First-principles data

The (1 1 1) face of PuRh<sub>3</sub> (Pm-3m, no. 221) (11.4 Å thick layer) was studied in GGA-PBEsol, where its density of states within about 0.2 eV of the Fermi level equals 4.237 states/eV per atom.
Nb<sub>2</sub>W<sub>2</sub>Mo<sub>3</sub> (C2/m, no. 12) was studied in LDA, where its density of states within about 0.2 eV of the Fermi level equals 0.510 states/eV per atom.
PdAuCuSn<sub>2</sub> (P3m1, no. 156) was studied in AM05, where its density of states within about 0.2 eV of the Fermi level equals 0.324 states/eV per atom.
Within LDA, the (100) surface of CoCuAl (P21/m) (15.4 Å film) is found to have a density of states within about 0.2 eV of the Fermi level of 0.992 states/eV per atom, a spin polarisation near the Fermi level of -56.56 % and a largest spin moment on one atom of 1.262 μB.
Within GGA-PBEsol, ZnAl<sub>3</sub> (P4/mmm, no. 123) is found to have a density of states within about 0.2 eV of the Fermi level of 0.401 states/eV per atom.
The (11-20) face of MgLaNi<sub>2</sub>P<sub>2</sub> (P-3m1, no. 164) (7.9 Å thick layer) was studied in LDA, where its density of states within about 0.2 eV of the Fermi level equals 0.613 states/eV per atom.
Within GGA-PBEsol, the (1 1 0) face of Pt<sub>5</sub>Al (P4/mmm, no. 123) (3.9 Å thick layer) is found to have a density of states within about 0.2 eV of the Fermi level of 1.222 states/eV per atom.
Within GGA-PBEsol, YZrAs (P4/nmm, no. 129) is found to have a density of states within about 0.2 eV of the Fermi level of 0.938 states/eV per atom, a shear modulus (Hill average) of 53.21 GPa, a Young's modulus (Hill average) of 135.7 GPa, an elastic constant C11 of 141.2 GPa, an elastic constant C12 of 91.39 GPa and an elastic constant C13 of 61.29 GPa.
Within r2SCAN+SOC, the (11-20) face of AuSn<sub>2</sub>Sb (R-3m, no. 166) (6.3 Å thick layer) is found to have a density of states within about 0.2 eV of the Fermi level of 0.443 states/eV per atom.
The (1 1 0) face of SrMg<sub>2</sub>Au (Cmcm, no. 63) (16.4 Å thick layer) was studied in r²SCAN (remark: doubtful), where its density of states within about 0.2 eV of the Fermi level equals 0.634 states/eV per atom.
Within MS0, the (10-10) surface of TaMo5 (P-3m1) (15.5 Å film) (remark: doubtful) is found to have a density of states within about 0.2 eV of the Fermi level of 0.656 states/eV per atom.
LaCu<sub>2</sub>P<sub>2</sub> (I4/mmm, no. 139) was studied in GGA-PBEsol, where its density of states within about 0.2 eV of the Fermi level equals 0.328 states/eV per atom, its shear modulus (Hill average) equals 50.11 GPa, its Young's modulus (Hill average) equals 130.6 GPa, its elastic constant C11 equals 219.0 GPa, its elastic constant C12 equals 51.74 GPa and its elastic constant C13 equals 84.57 GPa.
Within LDA, L12 ZrAl3 (Pm-3m) is found to have a density of states within about 0.2 eV of the Fermi level of 0.461 states/eV per atom and a mean Fermi velocity of 7.073 10⁵ m/s.
Within TM, Ca<sub>2</sub>Au<sub>2</sub>Cu (Immm, no. 71) is found to have a density of states within about 0.2 eV of the Fermi level of 0.412 states/eV per atom.
The (001) surface of Ag4Cu (Cmcm) (6.0 Å film) was studied in GGA-PBEsol (remark: doubtful: the k-mesh, or the interpolation on it, may be too coarse), where its density of states within about 0.2 eV of the Fermi level equals 0.358 states/eV per atom.
Within HSE12, a (100) film of CaRuP (about 12 Å thick (on the ordered crystal's own axes), with Mg for the outermost Ca) is found to have a density of states within about 0.2 eV of the Fermi level of 0.421 states/eV per atom.